Simulation summary

rev-vdW-DF2 gives F_Mo in Mo(111) (site depth 5.2 Å) (F relaxes off the site) a height h of F above the top atoms of the bare surface of -4.66 angstrom, an off-site displacement of F of 1.06 angstrom, a nearest-neighbor F–Mo distance of 2.20 angstrom, a QTAIM charge of F of -0.78 e and a largest shift in a host atom's position of 0.09 angstrom. rev-vdW-DF2 predicts that F in place of one Si atom 4.2 Å below the Si-terminated TaSi2(10-12) surface has a height h of F above the top atoms of the bare surface of -3.87 angstrom, an off-site displacement of F of 0.47 angstrom, a nearest-neighbor F–Ta distance of 2.18 angstrom, a nearest-neighbor F–Si distance of 2.62 angstrom, a QTAIM charge of F of -0.78 e and a largest shift in a host atom's position of 0.18 angstrom.